| crystal | space group | method | result |
|---|---|---|---|
| NaBi₆O₄(AsO₄)₄ | P-1 | r2SCAN | average Na Bader charge 0.90 e; average Bi Bader charge 2.06 e; average As Bader charge 2.80 e; average O Bader charge -1.22 e |
| CuFeIrO6 | C2/c | r2SCAN+U | average Cu Bader charge 1.34 e; average Fe Bader charge 1.96 e; average Ir Bader charge 2.25 e; average O Bader charge -0.93 e |
| CaPdScO₄ | C2/c | r2SCAN | average Ca Bader charge 1.59 e; average Pd Bader charge 1.12 e; average Sc Bader charge 2.09 e; average O Bader charge -1.20 e |
| Ti4GaAs | P4/mcc | r2SCAN | average Ti Bader charge 0.76 e; average Ga Bader charge -1.53 e; average As Bader charge -1.53 e |
| Au2CuSi | Imm2 | r2SCAN | average Au Bader charge -0.41 e; average Cu Bader charge 0.19 e; average Si Bader charge 0.64 e |
| Dy₂Cu(SO₄)₂(TeO₃)₂ | P-1 | r2SCAN+U | average Dy Bader charge 2.32 e; average Cu Bader charge 1.27 e; average Te Bader charge 2.43 e; average S Bader charge 4.09 e; average O Bader charge -1.35 e |
| YBS₃ | P2₁/c | r2SCAN | average Y Bader charge 2.07 e; average B Bader charge 1.76 e; average S Bader charge -1.28 e |
| Ca3SiH2 | Cmcm | r2SCAN | average Ca Bader charge 1.38 e; average Si Bader charge -2.57 e; average H Bader charge -0.78 e |